Calculations on magnesium replacing indium in Hf-Nb-In compound Hf5NbIn2 [C2/m] (on 1 of 8 sublattice sites) with PBEsol (remark: doubtful: it relaxed to a cell whose proportions differ from the given one's by over 8%) yield an energy of substitution of 0.5 eV.
With BEEF-vdW, we obtain for neutral antisite zirconium on the ruthenium sublattice in Zr-Nb-Ru compound ZrNbRu2 [Fm-3m] (32-site supercell, all Δμ = 0 relative to the elemental phases) (remark: doubtful: it includes the strain energy of another functional's geometry) a ΔEf of 0.7 eV.
With TASK, we obtain for a neutral N vacancy (next to 1 Nb and 5 Ti) in HfTi4NbN6 [Pm] (24-atom cell) a N(E) within ~0.4 eV of EF of 0.391 states/eV per atom.
With HSE06, we obtain for Al3Ga3N2P3As [Cm] a computed E_gap of 1.0 eV.
Calculations on As substituting for N in Zr2N [I41/amd] (1 in 10) with r2SCAN+D3(BJ)-ATM yield a N(E) within ~0.4 eV of EF of 0.439 states/eV per atom.
With r2SCAN, we obtain for the (311) surface of Ni3Si [Pm-3m] (4.2 Å film) a ⟨dNN⟩ of 2.239 Å, a film thickness measured between the outermost atomic centers of 3.181 Å and a minimum distance between any two atoms of 2.221 Å.
Calculations on tantalum replacing hafnium in hafnium chromium silicide HfCrSi [Pnma] (on 1 of 8 sublattice sites) with rev-vdW-DF2 yield a N(E) within ~0.4 eV of EF of 0.756 states/eV per atom.
Calculations on an isolated sheet of copper chromium sulfide Cu2CrS4 with HISS yield a computed largest gap near EF of 1.561 eV and a computed highest occupied to lowest unoccupied eigenvalue gap of 1.561 eV.
With AM05, we obtain for neutral antisite niobium on the tantalum sublattice in Ta-Nb-Mn compound TaNb2Mn3 [P4/mmm] (cell size N_atoms = 24) a N(E) within ~0.4 eV of EF of 0.509 states/eV per atom.
With mBEEF, we obtain for the (110) surface plane of Pb3Sn3SeTe5 [P2/m] (7.7-Å-thick slab) a computed minimum direct band gap of 0.886 eV.
Calculations on Cu substituting for Ga in La2InGa [P4/mmm] (1 in 8) with HSE06 yield a N(E) within ~0.4 eV of EF of 0.486 states/eV per atom.
Calculations on tin replacing antimony in lanthanum yttrium antimonide La2YSb2 [P4/mbm] (on 1 of 16 sublattice sites) with SG4 yield a N(E) within ~0.4 eV of EF of 0.907 states/eV per atom.
With r2SCAN, we obtain for the (010) surface plane of Y6SbTe3S2 [C2/m] (18.5-Å-thick slab) a N(E) within ~0.2 eV of EF of 0.495 states/eV per atom.
With rev-vdW-DF2, we obtain for a neutral hydrogen interstitial defect in Mg-Ir-Al compound Mg2IrAl3 [R-3m] (cell size N_atoms = 24) a N(E) within ~0.4 eV of EF of 0.338 states/eV per atom.
Calculations on a neutral Ta vacancy in LaTaN2O [Pmc21] (40-atom cell) with TASK yield a total spin moment ms of the cell of 5.001 Bohr magnetons and a maximum local spin moment of 0.849 Bohr magnetons.
With PBEsol, we obtain for arsenic replacing sulfur (site 2 of 2) in scandium indium sulfide ScIn3S6 [R3] (on 1 of 18 sublattice sites) (remark: doubtful) an energy of substitution of 2.3 eV.